DFT results

PBEsol gives the TaNiGa (10-10) surface (space group P-62m) (10.9 Å film) a density of states within about 0.2 eV of the Fermi level of 0.798 states/eV per atom.
PBEsol gives the TaAlSi (0001) surface (space group P3212) (11.2 Å film) a work function of 4.05 eV.
r²SCAN predicts that a neutral vacant Mn site (Va_Mn) (site 2 of 2) in Mn2Fe9Co5 (space group P4/mmm) (32-atom cell) has a mean outward shift of the defect site's first shell of neighbours of -0.121 Å and a largest shift of a host atom of 0.121 Å.
SevenNet-l3i5 (machine-learned potential) gives SnGeSeTe (space group R3m) a bulk modulus of 34 GPa.
HISS+SOC gives the (100) surface of CaPtAuAl2 (space group P4/nmm) (8.6 Å film) (remark: doubtful: it includes the strain energy of another functional's geometry) a surface energy of 1.14 J/m².
r²SCAN+SOC predicts that the Pb2CdS3 (001) surface (space group Cmcm) (5.8 Å film) has an electron affinity of 3.16 eV.
r²SCAN gives the VRhNiZn (110) surface (space group P4mm) (7.7 Å film) a density of states within about 0.2 eV of the Fermi level of 0.826 states/eV per atom.
r²SCAN gives Ba4GeTeBr2 (space group P2/m) a mean distance from Br to its 6 nearest neighbours of 3.559 Å.
HSE06 predicts that the (100) surface of K2Sn3Te5 (space group C2/m) (6.8 Å film) has a calculated band gap of 0.56 eV.
WC predicts that the (100) surface of SrYAgSe3 (space group P21/m) (8.0 Å film) (remark: doubtful: it includes the strain energy of another functional's geometry) has a surface energy of 0.75 J/m².
HSE06 gives Be4Si3CN8 (space group C2) a density of 3.283 g/cm³, a mean distance to the nearest neighbour of 1.648 Å, a lattice constant a of 5.616 Å, a lattice constant b of 7.822 Å, a lattice constant c of 5.628 Å and a β of the conventional cell of 90.09 °.
LAK predicts that neutral antisite Se on the Hf sublattice (Se_Hf) in HfZrS2Se2 (space group P21/m) (24-atom cell, from the pure elements) (remark: doubtful: it includes the strain energy of another functional's geometry) has a formation energy of 6.16 eV.